First-principles data

With rVV10, we obtain for TaWSSe3 (space group P3m1) an electronic DOS in a window of about ±0.2 eV centered on the Fermi energy of 0.435 states/eV per atom.
With r2SCAN meta-GGA, we obtain for Y3TiO6 (space group P-62m) (+1.5% equibiaxial strain in (0001)) an electronic DOS in a window of about ±0.2 eV centered on the Fermi energy of 0.384 states/eV per atom, a degree of spin polarisation around EF of 77.40 %, a largest local spin magnetic moment μ_spin of 0.661 μB, a ΔE vs. the undeformed cell of 3.317 meV per atom and an avg. in-plane stress (+ = tension) of 2.334 GPa.
With optB88-vdW, we obtain for Lu2AgTl (space group Fm-3m) (at 6 GPa) an electronic DOS in a window of about ±0.2 eV centered on the Fermi energy of 0.784 states/eV per atom and a mean carrier speed at the Fermi energy of 2.604 10⁵ m/s.
Calculations on LiAg2Sb (space group Fm-3m) with MS2 yield an electronic DOS in a window of about ±0.2 eV centered on the Fermi energy of 0.111 states/eV per atom.
With DFT (PBE), we obtain for PtTl4 (space group Im-3m) (at a pressure of 2 GPa) an electronic DOS in a window of about ±0.2 eV centered on the Fermi energy of 0.568 states/eV per atom.
With DFT (PBE), we obtain for Ta2NbC3 (space group Immm) an electronic DOS in a window of about ±0.2 eV centered on the Fermi energy of 0.321 states/eV per atom.
Calculations on CrNbN2 (space group R-3m) (at a pressure of 20 GPa) with DFT (PBE) yield an electronic DOS in a window of about ±0.2 eV centered on the Fermi energy of 0.466 states/eV per atom, a mean carrier speed at the Fermi energy of 5.331 10⁵ m/s, a degree of spin polarisation around EF of -10.73 % and a largest local spin magnetic moment μ_spin of 1.860 μB.
With DFT (PBEsol), we obtain for CrB-type calcium monosilicide (space group Cmcm) an electronic DOS in a window of about ±0.2 eV centered on the Fermi energy of 0.466 states/eV per atom.
Calculations on MnFeB8 (space group P2/m) (-1% uniaxial strain along [001]) with DFT (PBE) yield an electronic DOS in a window of about ±0.2 eV centered on the Fermi energy of 0.176 states/eV per atom, a degree of spin polarisation around EF of -14.07 %, a largest local spin magnetic moment μ_spin of 0.489 μB, a ΔE vs. the undeformed cell of 1.843 meV per atom and a uniaxial stress (tension positive) of -8.450 GPa.
With DFT (PBE), we obtain for CdHgSTe (space group P4/mmm) (at a pressure of 3 GPa) an electronic DOS in a window of about ±0.2 eV centered on the Fermi energy of 0.285 states/eV per atom and a mean carrier speed at the Fermi energy of 7.228 10⁵ m/s.
Calculations on RuNiTi2 (space group P4/mmm) with RPBE yield an electronic DOS in a window of about ±0.2 eV centered on the Fermi energy of 1.056 states/eV per atom and a mean carrier speed at the Fermi energy of 2.808 10⁵ m/s.
With optB86b-vdW, we obtain for InB3N4 (space group Imm2) (at 3 GPa) an electronic DOS in a window of about ±0.2 eV centered on the Fermi energy of 0.089 states/eV per atom.
With DFT (PBEsol), we obtain for Hf3Zr2N5 (space group R-3m) an electronic DOS in a window of about ±0.2 eV centered on the Fermi energy of 0.323 states/eV per atom.
Calculations on YAu2Cd (space group Fm-3m) (keeping the YAu2In lattice) with r2SCAN meta-GGA yield an electronic DOS in a window of about ±0.2 eV centered on the Fermi energy of 0.504 states/eV per atom and a mean carrier speed at the Fermi energy of 7.725 10⁵ m/s.
With DFT (PBEsol), we obtain for hexagonal vanadium diboride (+0.8% axial strain in the [1-100] direction) an electronic DOS in a window of about ±0.2 eV centered on the Fermi energy of 0.392 states/eV per atom, a mean carrier speed at the Fermi energy of 5.047 10⁵ m/s, a ΔE vs. the undeformed cell of 1.003 meV per atom and a uniaxial stress (tension positive) of 5.081 GPa.
With r²SCAN+rVV10, we obtain for Sn2CSi (space group P3m1) an electronic DOS in a window of about ±0.2 eV centered on the Fermi energy of 0.320 states/eV per atom.
Calculations on TiNbN2 (space group P4/mmm) (+1% uniaxial strain along [110], other dimensions held) with DFT (PBEsol) yield an electronic DOS in a window of about ±0.2 eV centered on the Fermi energy of 0.455 states/eV per atom and a mean carrier speed at the Fermi energy of 8.046 10⁵ m/s.
Calculations on MnMoS3 (space group P21/m) (keeping the TiMoS3 lattice) with DFT (PBEsol) yield an electronic DOS in a window of about ±0.2 eV centered on the Fermi energy of 0.527 states/eV per atom, a degree of spin polarisation around EF of -12.42 % and a largest local spin magnetic moment μ_spin of 2.500 μB.
With LDA+SOC, we obtain for rock-salt scandium antimonide (space group Fm-3m) an electronic DOS in a window of about ±0.2 eV centered on the Fermi energy of 0.192 states/eV per atom and a mean carrier speed at the Fermi energy of 6.407 10⁵ m/s.
With DFT (PBE), we obtain for B2 WMo (space group Pm-3m) an electronic DOS in a window of about ±0.2 eV centered on the Fermi energy of 0.529 states/eV per atom.
With DFT-LDA, we obtain for RuNi3GeSi3 (space group Pm) an electronic DOS in a window of about ±0.2 eV centered on the Fermi energy of 0.237 states/eV per atom.
With DFT (PBE), we obtain for Mn6Ga2CN (space group P4/mmm) (under uniaxial strain of -2.25% in the [001] direction, other dimensions fixed) an electronic DOS in a window of about ±0.2 eV centered on the Fermi energy of 0.736 states/eV per atom, a degree of spin polarisation around EF of -38.32 %, a largest local spin magnetic moment μ_spin of 1.290 μB, a ΔE vs. the undeformed cell of 8.298 meV per atom and a uniaxial stress (tension positive) of -11.32 GPa.
With r²SCAN+rVV10, we obtain for TiNb4CN4 (space group C2/m) (+3% axial strain in the [100] direction) an electronic DOS in a window of about ±0.2 eV centered on the Fermi energy of 0.409 states/eV per atom.
With DFT (PBEsol), we obtain for InGa3N3As (space group P3m1) an electronic DOS in a window of about ±0.2 eV centered on the Fermi energy of 0.118 states/eV per atom.